First-principles data

When ordered In$_{0.4}$Al$_{0.6}$N (R3m, No. 160) (-1% (0001) biaxial strain) is calculated with DFT (PBEsol), the mean atomic volume is 12.2 A^3/atom.
When ordered In$_{0.25}$Ga$_{0.75}$P$_{0.25}$Sb$_{0.75}$ (P3m1, No. 156) is calculated with r2SCAN meta-GGA, the density of states within about 0.2 eV of the Fermi energy is 0.064 states/eV per atom.
When NbWS$_{2}$Te$_{2}$ (P3m1, No. 156) is calculated with rev-vdW-DF2, the mean atomic volume is 23.0 A^3/atom.
When AgYAl$_{4}$ (Immm, No. 71) (lattice parameters set to MgYAl$_{4}$ values) is calculated with DFT (PBEsol), the density of states within about 0.2 eV of the Fermi energy is 0.435 states/eV per atom, the Drude plasma energy ħω_p averaged over directions is 4.998 eV and the directionally averaged resistivity–mean free path product is 13.76 10⁻¹⁶ Ω m².
We ran rVV10 on Mg$_{2}$ZrCu$_{4}$Ge (P4/mmm, No. 123) and found that its mean atomic volume is 16.0 A^3/atom.
When ordered MgS$_{0.5}$Se$_{0.25}$Te$_{0.25}$ (Cm, No. 8) is calculated with SG4, the max. Γ phonon freq. (computed cell) is 330.3 cm⁻¹.
When Mn6Bi3SeS2 (C2/m) is calculated with DFT-LDA, the density of states within about 0.4 eV of the Fermi energy is 0.602 states/eV per atom, the degree of spin polarisation around E$_{F}$ is -36.80 % and the largest local spin magnetic moment μ$_{spin}$ is 4.205 μB.
When BaAgAsO$_{4}$ (Cmcm, No. 63) is calculated with DFT (PBEsol), the effective mass of electrons is 0.37 mₑ.
We ran DFT (PBEsol) on LiCd2InS4 (I-42m) and found that its mean atomic volume is 23.6 A^3/atom.
When Pt$_{3}$Ni$_{2}$In (P4/mmm, No. 123) is calculated with r2SCAN meta-GGA, the net spin moment is 0.37 μ_B/atom.
When Y$_{4}$NS$_{3}$ (I4/mmm, No. 139) is calculated with PET-MAD-S 1.6 (machine-learned potential), the mean atomic volume is 19.7 A^3/atom.
When L21 TiCo$_{2}$Ge is calculated with DFT (PBEsol), the computed E$_{g}$ is 0.00 eV.
We ran DFT (PBEsol) on BePbS$_{2}$ (C2/m, No. 12) and found that its Be-site bond length averaged over the 6 nearest neighbours is 2.516 Å.
We ran r2SCAN meta-GGA on Sn$_{2}$V$_{2}$CGe$_{3}$ (Pmm2, No. 25) (lattice parameters set to Sn$_{2}$Si$_{2}$CGe$_{3}$ values) (remark: doubtful) and found that its lowest optical phonon frequency at Γ (imaginary shown as negative) is -38.26 cm⁻¹.
When NaSrRhF₆ (#149) is calculated with HISS, the bulk modulus B$_{0}$ is 59 GPa.
We ran DFT-LDA on ordered Cd$_{0.5}$Hg$_{0.25}$Zn$_{0.25}$Se$_{0.75}$S$_{0.25}$ (Pmm2, No. 25) (-2.4% (001) biaxial strain) and found that its total energy per atom referenced to zero strain is 5.211 meV/atom and its mean in-plane normal stress in the tension-positive convention is -1.391 GPa.
When Pt$_{7}$Ag (Fm$\bar{3}$m, No. 225) is calculated with AM05 (remark: doubtful), the density of states within about 0.2 eV of the Fermi energy is 1.304 states/eV per atom.
When Sc$_{3}$In$_{2}$GaN$_{6}$ (P3m1, No. 156) is calculated with GW (G0W0 from HSE06), the computed E$_{g}$ is 2.49 eV.
When ordered MgZr$_{1.5}$Ti$_{0.5}$O$_{5}$ (Cm, No. 8) is calculated with HSE06 hybrid DFT, the formation energy from the elements is -3.30 eV/atom.
We ran WC on SrSnF$_{6}$ (P312, No. 149) and found that its formation energy from the elements is -3.05 eV/atom.
When Pd$_{3}$WSe$_{5}$ (R3, No. 146) is calculated with optB88-vdW, the density of states within about 0.2 eV of the Fermi energy is 0.483 states/eV per atom.
When WNb (P2$_{1}$/m, No. 11) (lattice parameters set to TaNb values) is calculated with r2SCAN meta-GGA, the λ$_{e}$-ph is 0.445 and the 300 K electron mean free path is 8.699 nm.
We ran MS-B86bl on wolframite InNbO$_{4}$ and found that its computed direct band gap is 3.645 eV.
We ran r2SCAN meta-GGA on Mg5Y3 (I4/mmm) (on the lattice of Mg5Sc3) and found that its intrinsic resistivity at 300 K is 42.6 μΩ-cm.